{"formula": "AgVO3·H2O", "sg": "Pnma", "xc": "r2SCAN+rVV10", "principal EFG component V_zz at the H site [×10²¹ V/m²]": 3.45, "asymmetry parameter of the electric field gradient at H": 0.12, "H quadrupolar coupling magnitude [MHz]": 0.239, "highest nuclear quadrupole resonance frequency of hydrogen [MHz]": 0.186}
{"formula": "strontium zirconium nitride (SrZr5N7)", "sg": "#63", "xc": "r2SCAN", "principal EFG component V_zz at the Sr site [×10²¹ V/m²]": 4.88, "asymmetry parameter of the electric field gradient at Sr": 0.89, "Sr quadrupolar coupling magnitude [MHz]": 36.0, "highest nuclear quadrupole resonance frequency of strontium [MHz]": 5.60}